First-principles data

Compound  Symmetry  Theory  Volume [Å³ per atom]
Cs2ThO3  Cmc21  r²SCAN  25.3
Na2ScH4  R-3m  r²SCAN+rVV10  14.5
BaGa2Te4  I422  r²SCAN+rVV10  34.8
ZrV2O6Br2  P-3  r²SCAN  26.6
BiFeO4  Cmmm  r²SCAN  12.0
La3ScN4  Cmmm  r²SCAN  16.8
Na3BiZn2O6  C2/m  HSE  11.6
Na2Ag2Sn  R-3m  r²SCAN  21.2